{"formula": "Ni6AgS8", "sg": "R-3", "case": "sulfur-site bromine (next to 1 Ag and 3 Ni), sublattice concentration 1/16", "xc": "r²SCAN", "substitution energy [eV]": 0.23}
{"formula": "β-KP2SbSe6", "case": "potassium-site barium, sublattice concentration 1/4", "xc": "r²SCAN", "net spin moment of the cell [μB]": 1, "largest spin moment on one atom [μB]": 0.326}
{"formula": "Ta3PbS6", "sg": "P63/mcm", "case": "neutral Ta vacancy (site 2 of 2), 40-atom cell", "xc": "AM05", "density of states within about 0.4 eV of the Fermi level [states/eV per atom]": 0.335}
{"formula": "Sn5S6", "sg": "C2/m", "case": "(010) surface, 11.2 Å film", "xc": "BEEF-vdW", "ionization energy [eV]": 5.21}
{"formula": "Ti2Ge (001)", "sg": "I4/mmm", "case": "film thickness 21.4 Å", "xc": "LDA", "remark": "doubtful: it includes the strain energy of another functional's geometry", "surface energy [J/m2]": 1.74}
{"formula": "Rh5Pt7", "sg": "C2/m", "case": "Ir substituting for Pt (next to 6 Pt and 6 Rh), 1 in 21", "xc": "GGA-PBEsol", "substitution energy [eV]": 0.07}
{"formula": "Sr2Cu2HfSe5 (010)", "sg": "C2/m", "case": "film thickness 6.0 Å", "xc": "GGA-PBEsol", "work function [eV]": 4.20}
{"formula": "ScRu2Bi", "sg": "Fm-3m", "xc": "LDA", "remark": "doubtful", "mean Fermi velocity [10⁵ m/s]": 2.428}
{"formula": "Sc2InSe", "sg": "R-3m", "xc": "HSE", "remark": "doubtful: it includes the strain energy of another functional's geometry", "formation energy [eV/atom]": -1.11}
{"formula": "Pb2BiBr", "sg": "R-3m", "xc": "GGA-PBEsol", "volume [Å³/atom]": 33.3}
{"formula": "Ti2Rh", "sg": "I4/mmm", "case": "rhodium-site ruthenium, sublattice concentration 1/9", "xc": "TM", "remark": "doubtful: it includes the strain energy of another functional's geometry", "substitution energy [eV]": 0.22}
{"formula": "PbGeTeO6", "sg": "P312", "xc": "HSE", "mean electron effective mass [m_e]": 0.40}
{"formula": "WTaMoRu5", "sg": "Cm", "xc": "PET-OMat-S (machine-learned potential)", "volume [Å³/atom]": 14.9}
{"formula": "Ba4InO", "case": "(001) surface slab, thickness ≈ 9 Å, indices referred to the ordered cell, Ca substituted for the outermost Ba", "xc": "GGA-PBEsol", "work function [eV]": 2.62}
{"formula": "TaPd6Cu5 (010)", "sg": "Cmmm", "case": "film thickness 11.8 Å", "xc": "HSE", "density of states within about 0.2 eV of the Fermi level [states/eV per atom]": 0.246}
{"formula": "beryllium diphosphide", "sg": "C2/c", "case": "phosphorus-site lithium (site 4 of 5), sublattice concentration 1/32", "xc": "HSE", "substitution energy [eV]": 2.03}
{"formula": "niobium monoxide", "sg": "Pm-3m", "case": "oxygen-site fluorine, sublattice concentration 1/12", "xc": "PBEsol+DMFT", "largest lasting moment of a d shell in the paramagnet [μB]": 0.203, "largest instantaneous moment of a d shell [μB]": 1.605}
{"formula": "ScPdNiGa", "sg": "F-43m", "xc": "HSE", "density of states within about 0.2 eV of the Fermi level [states/eV per atom]": 0.411, "mean Fermi velocity [10⁵ m/s]": 7.277}
{"formula": "Sc2CoNiGa10", "sg": "P4/mmm", "case": "neutral vacant scandium site, periodic cell with 28 atoms", "xc": "HSE", "density of states within about 0.4 eV of the Fermi level [states/eV per atom]": 0.267}
{"formula": "Au4In2Sb", "sg": "P21/m", "xc": "TM", "density of states within about 0.4 eV of the Fermi level [states/eV per atom]": 0.410}
{"formula": "Ti4InGeC2 (11-20)", "sg": "P-6m2", "case": "film thickness 7.7 Å", "xc": "r²SCAN", "work function [eV]": 3.43}
{"formula": "Si4CGe3", "sg": "P-4m2", "xc": "PET-MAD-S 1.6 (machine-learned potential)", "volume [Å³/atom]": 18.1}
{"formula": "MgPtNiAl (110)", "sg": "F-43m", "case": "film thickness 12.8 Å", "xc": "r2SCAN+rVV10", "surface energy [J/m2]": 1.58}
{"formula": "magnesium telluride (100)", "sg": "P42/mnm", "case": "film thickness 15.5 Å", "xc": "HSEsol", "electron affinity [eV]": 3.46}
{"formula": "lead sesquioxide (001)", "sg": "P21/c", "case": "film thickness 3.6 Å", "xc": "GGA-PBEsol", "ionization energy [eV]": 5.55}
{"formula": "CsZnInCl6", "sg": "P312", "case": "(11-20) surface, 9.7 Å film", "xc": "HSE", "surface energy [J/m2]": 0.09}
{"formula": "Zr5Te4 (001)", "sg": "I4/m", "case": "film thickness 5.7 Å", "xc": "r2SCAN+SOC", "computed band gap [eV]": 0.00}
{"formula": "CoRuCuAl3", "sg": "I4/mmm", "xc": "mBEEF", "remark": "doubtful: the average over energy may be far from the value at the Fermi level itself, and can even change the other way", "density of states within about 0.4 eV of the Fermi level [states/eV per atom]": 0.293}
{"formula": "AgZn4 (001)", "sg": "Immm", "case": "film thickness 13.6 Å", "xc": "r²SCAN", "mean distance to the nearest neighbour [Å]": 2.659, "distance between the film's outermost nuclei [Å]": 12.37, "shortest distance between two atoms [Å]": 2.595}
{"formula": "Zr2Co3Al (10-10)", "sg": "P63/mmc", "case": "film thickness 13.1 Å", "xc": "r²SCAN", "mean distance to the nearest neighbour [Å]": 2.505, "distance between the film's outermost nuclei [Å]": 11.71, "shortest distance between two atoms [Å]": 2.281}
{"formula": "Sc2SbBi", "sg": "Pbcm", "xc": "HSE", "density of states within about 0.4 eV of the Fermi level [states/eV per atom]": 0.152}
{"formula": "Ca2HfZr3Ir4", "sg": "C222", "xc": "MS2", "density of states within about 0.4 eV of the Fermi level [states/eV per atom]": 0.632}